trigonal Zr3Se4Te2 [P-3m1, #164]; r2SCAN+rVV10; E_f -1.40 eV atom⁻¹
monoclinic Hf2ZrTe3H6 [Cm, #8]; r2SCAN; volume per atom 14.0 Å³ per atom
Zr2NbPd [P4/mmm]; PBEsol; bulk resistivity at room temperature 25.1 uOhm cm
cubic MgIr2Ga [Fm-3m, #225]; HSE12; frequency of the lowest Γ-point optical mode (negative values denote imaginary frequencies) 159.5 cm-1
trigonal Ta4V2C3 [P3m1, #156]; PBEsol; frequency of the lowest Γ-point optical mode (negative values denote imaginary frequencies) 57.92 cm-1; basal-plane ρ_e-ph at room temperature 27.05 uOhm cm; c-axis electron-phonon resistivity at room temperature 29.59 uOhm cm; e-ph coupling constant 0.175; electronic MFP λ_e (T = 300 K) 12.48 nm
orthorhombic Mg3TaN3 [Cmcm, #63], -2% (100) biaxial strain; r2SCAN; frequency of the lowest Γ-point optical mode (negative values denote imaginary frequencies) 14.69 cm-1
cubic RhPdAs [F-43m, #216]; AM05; frequency of the lowest Γ-point optical mode (negative values denote imaginary frequencies) 186.1 cm-1
SrPbTeO6 [P312], +4.5% shear strain between [0001] and [11-20]; PBEsol (remark: without LO-TO splitting); top zone-centre optical mode 653 cm-1
LaNi2Ag3 [P6/mmm]; OFR2; calculated band-gap energy 0.00 eV
AlBP2 [R3m], +1% uniaxial strain along [0001]; PET-OMat-S (machine-learned potential) (remark: without LO-TO splitting); top zone-centre optical mode 692 cm-1
D022 TaPd3 [I4/mmm], +3% biaxial strain in the (001) plane, other dimensions held; WC; calculated band-gap energy 0.00 eV
monoclinic CdHg2ZnTe4 [Cm, #8]; MACE-MPA-0 (machine-learned potential); incompressibility 36 GPa
tetragonal HfZrInAl [P4mm, #99]; TM; E_f -0.39 eV atom⁻¹
tetragonal Al4P3As [P-4m2, #115], +0.8% axial strain in the [100] direction; r2SCAN; frequency of the lowest Γ-point optical mode (negative values denote imaginary frequencies) 103.8 cm-1; κ_l,avg (300 K) 54.18 W m-1 K-1; κ_ph(300 K) perpendicular to the c axis 62.17 W m-1 K-1; phonon thermal conductivity along the c-axis at room temperature 38.20 W m-1 K-1; isotropic average of the lattice thermal conductivity tensor at room temperature in the absence of isotopic disorder 54.18 W m-1 K-1
CsRb3Fe2O4 [Amm2]; SevenNet-l3i5 (machine-learned potential); incompressibility 22 GPa
cubic CsRbNaIrCl6 [F-43m, #216]; LDA; electron band mass 0.61 m_0
NaLi2Lu3S6 [C2/m]; r2SCAN; crystal density 5.165 g cm⁻³; mean NN distance 2.683 Å; lattice constant a 6.661 Å; b 11.54 Å; c-axis lattice parameter 6.688 Å; β angle of the conventional unit cell 109.4 deg
rhombohedral RbGeP [R3m, #160]; LDA; single-crystal elastic constant C13 19.68 GPa; single-crystal elastic constant C33 85.09 GPa; single-crystal elastic constant C44 26.17 GPa; ν_H 0.229; longitudinal wave velocity of the polycrystalline aggregate 4.378 km/s; polycrystalline transverse sound velocity 2.597 km/s
sphalerite ZnSe, external pressure of 2 GPa; r2SCAN+D3(BJ); calculated band-gap energy 2.06 eV [expt.: ZnSe (F-43m) at ambient pressure: band gap = 2.71 eV (direct)]
rhombohedral LaIrH6 [R-3m, #166], +1.2% (11-20) biaxial strain; r2SCAN+D3(BJ); frequency of the lowest Γ-point optical mode (negative values denote imaginary frequencies) 70.01 cm-1; mean high-frequency relative permittivity 6.157; direction-averaged n(0) 2.481
Pb2HfTiO6 [Imm2]; HISS+SOC; incompressibility 130 GPa
Cs5AuO2Se [P4/mmm]; PBEsol; volume per atom 36.1 Å³ per atom
tetragonal Li2InAlSe4 [I-4, #82]; WC; frequency of the lowest Γ-point optical mode (negative values denote imaginary frequencies) 62.74 cm-1
monoclinic LaTe2 [C2/m, #12], +0.75% axial strain in the [100] direction; PBEsol (remark: without LO-TO splitting); top zone-centre optical mode 151 cm-1